With HSE06 + SOC, we obtain for the InP–In<sub>0.1875</sub>Al<sub>0.25</sub>Ga<sub>0.5625</sub>As<sub>0.6875</sub>Sb<sub>0.3125</sub> heterointerface, (001) orientation, at the in-plane lattice constant of InP a conduction band offset E<sub>c</sub>(In<sub>0.1875</sub>Al<sub>0.25</sub>Ga<sub>0.5625</sub>As<sub>0.6875</sub>Sb<sub>0.3125</sub>) − E<sub>c</sub>(InP) of 0.221 eV, a valence band offset E<sub>v</sub>(InP) − E<sub>v</sub>(In<sub>0.1875</sub>Al<sub>0.25</sub>Ga<sub>0.5625</sub>As<sub>0.6875</sub>Sb<sub>0.3125</sub>) of -0.618 eV, a calculated band gap of InP of 1.384 eV and a calculated band gap of In<sub>0.1875</sub>Al<sub>0.25</sub>Ga<sub>0.5625</sub>As<sub>0.6875</sub>Sb<sub>0.3125</sub> of 0.988 eV. With HSE06 + SOC, we obtain for the In<sub>x</sub>Al<sub>1−x</sub>N (x = 0.3125)–Al<sub>x</sub>Ga<sub>1−x</sub>N (x = 0.25) heterointerface, (0001) orientation, at the in-plane lattice constant of ZnO a conduction band offset E<sub>c</sub>(Al<sub>0.25</sub>Ga<sub>0.75</sub>N) − E<sub>c</sub>(In<sub>0.3125</sub>Al<sub>0.6875</sub>N) of 0.375 eV and a calculated band gap of Al<sub>0.25</sub>Ga<sub>0.75</sub>N of 3.445 eV. With HSE06 + SOC, we obtain for GaAs0.625Sb0.375/GaAs0.75Sb0.25 on In0.4375Al0.5625As(001) a conduction band offset E<sub>c</sub>(GaAs<sub>0.75</sub>Sb<sub>0.25</sub>) − E<sub>c</sub>(GaAs<sub>0.625</sub>Sb<sub>0.375</sub>) of -0.091 eV, a valence band offset E<sub>v</sub>(GaAs<sub>0.625</sub>Sb<sub>0.375</sub>) − E<sub>v</sub>(GaAs<sub>0.75</sub>Sb<sub>0.25</sub>) of 0.063 eV, a calculated band gap of GaAs<sub>0.625</sub>Sb<sub>0.375</sub> of 0.709 eV and a calculated band gap of GaAs<sub>0.75</sub>Sb<sub>0.25</sub> of 0.682 eV. With HSE06 + SOC, we obtain for Al0.9375Ga0.0625N/Al0.0625Ga0.9375N on GaN(0001) a conduction band offset E<sub>c</sub>(Al<sub>0.0625</sub>Ga<sub>0.9375</sub>N) − E<sub>c</sub>(Al<sub>0.9375</sub>Ga<sub>0.0625</sub>N) of -1.152 eV, a calculated band gap of Al<sub>0.9375</sub>Ga<sub>0.0625</sub>N of 4.930 eV and a calculated band gap of Al<sub>0.0625</sub>Ga<sub>0.9375</sub>N of 3.346 eV.